{"compound": "MnWP2", "space_group": "P63/mmc, no. 194", "method": "WC", "remark": "doubtful", "DOS spin polarization near E_F [%]": -10.24}
{"compound": "MnCo2Al", "space_group": "Pm-3m, no. 221", "method": "DFT (r2SCAN)", "DOS spin polarization near E_F [%]": 21.05, "largest on-site spin moment [μ_B]": 3.221, "relative energy vs. Fm-3m ordering [meV/atom]": 47.12}
{"compound": "HfVTi3S10", "space_group": "P3m1, no. 156", "method": "rev-vdW-DF2", "DOS spin polarization near E_F [%]": 28.99, "largest on-site spin moment [μ_B]": 1.047}
{"compound": "Sc2FeTl4Sn2", "space_group": "I4/mmm, no. 139", "method": "AM05", "remark": "doubtful", "DOS spin polarization near E_F [%]": -37.12}
{"compound": "TiNiCo2", "space_group": "P4/mmm", "method": "DFT (PBEsol)", "remark": "doubtful", "DOS spin polarization near E_F [%]": -51.83}
{"compound": "NaTlRuF6", "space_group": "F-43m, no. 216", "method": "DFT (r2SCAN)", "DOS spin polarization near E_F [%]": -100, "largest on-site spin moment [μ_B]": 1.538}
{"compound": "FeCo4Mn8", "space_group": "C2/m, no. 12", "system": "under 8 GPa pressure", "method": "DFT (PBEsol)", "remark": "doubtful", "DOS spin polarization near E_F [%]": 10.05, "largest on-site spin moment [μ_B]": 1.064}
{"compound": "Ti2VCr2N5", "space_group": "R3m", "method": "DFT (PBEsol)", "DOS spin polarization near E_F [%]": -6.09, "largest on-site spin moment [μ_B]": 2.221}